As measured, the (110) surface of Al (Fm-3m) has a work function of 4.28 eV (fcc, (110) face). WC predicts that the (110) surface of Al (space group Fm-3m) (11.4 Å film) has a work function of 4.17 eV.
revTPSS predicts that B substituting for C in Si2CGe (space group P63mc) (1 in 8) (remark: doubtful: it includes the strain energy of another functional's geometry) has a substitution energy of -1.16 eV.
GGA-PBEsol gives Si on the Ga site (SiGa) (site 1 of 2) in AlInGa2O6 (space group R3) (1 of 8 replaced) a computed widest gap near the Fermi level of 2.489 eV and a computed gap between filled and empty levels of 0.000 eV.
GGA-PBE gives the (100) facet of Hg4ZnTe5 (space group I-4m2) (slab thickness = 7.0 Å) an electron affinity of 4.20 eV.
GGA-PBE predicts that Pb substituting for Ga (site 1 of 3) in Ga3Al2As4Sb (space group Cm) (1 in 9) (remark: doubtful) has a net spin moment of the cell of 0.104 μB and a largest spin moment on one atom of 0.011 μB.
r²SCAN gives the (0001) surface of Mn3Sn (space group P63/mmc) (8.6 Å film) a net moment of 2.57 μB/atom.
GGA-PBEsol gives the (100) facet of SrNi2Ge2 (space group I4/mmm) (slab thickness = 6.2 Å) a surface energy of 1.18 J/m2.
GGA-PBE predicts that the (010) surface of TiPtSiGe (space group Pmc21) (6.5 Å film) has a density of states within about 0.2 eV of the Fermi level of 0.623 states/eV per atom.